vdW-DF3-opt1 predicts that Sc2AlGaN4 (R3m) has a volume of 10.1 Å³ per atom.
DFT-HSE06 predicts that PbK₂GeBr₆ (No. 146) (at 6 GPa) has a volume of 28.4 Å³ per atom.
r2SCAN+rVV10 gives RbTlSiSe3 (P1) a volume of 30.5 Å³ per atom.
DFT (LDA) gives Zr₃HfS₃Se₅ (No. 156) a volume of 22.6 Å³ per atom.